Computed values

The reaction N-H* + HfBr4 → N-HfBr3* + HBr (first ligand exchange) on (0001) surface of β-Si3N4 covered by 6.0 NH2 and 6.0 NH per nm² (periodic surface cell, 1.50 nm²) was studied in ωB97M-V//r2SCAN+rVV10 (remark: r2SCAN+rVV10 missed its lab check on barriers; a lower path may exist), where its E_TS relative to separated reactants equals -0.48 eV and its E_a,rev (from an intermediate) equals 0.76 eV.